First-principles data

crystal; case; method; remark; result
bare Cu(111) substrate; ordered monolayer of the alcohol C8H18O (R-OH → RO* + ½ H2, R = octyl); r2SCAN+rVV10 on rev-vdW-DF2 geometries; this kind of calculation missed its lab check; packing density with the lowest energy per molecule among 3.64, 4.55 and 5.21 3.64 molecules/nm²
pristine (0001) face of the α polymorph of Al2O3; ordered monolayer of the phosphonic acid C10H6F17O3P (R-PO(OH)2 → RPO3H* + H*, R = 1H,1H,2H,2H-perfluorodecyl, H* on a surface anion); r2SCAN+rVV10 on rev-vdW-DF2 geometries; "this kind of calculation missed its lab check; at one density or more, protons moved, so the layer isn't quite the equation's product; at one density or more, includes a rearrangement of the surface"; packing density with the lowest energy per molecule among 2.04, 2.56 and 3.41 2.56 molecules/nm²
clean monoclinic HfO2(-111); ordered monolayer of the phosphonic acid C11H25O4P (R-PO(OH)2 → RPO3H* + H*, R = 11-hydroxyundecyl, H* on a surface anion); r2SCAN+rVV10 on rev-vdW-DF2 geometries; "this kind of calculation missed its lab check; at one density or more, a proton has passed between the heads, so the equation gives their average form; at one density or more, protons moved, so the layer isn't quite the equation's product"; surface coverage giving the lowest energy per molecule, out of 2.29 and 4.58 2.29 molecules/nm²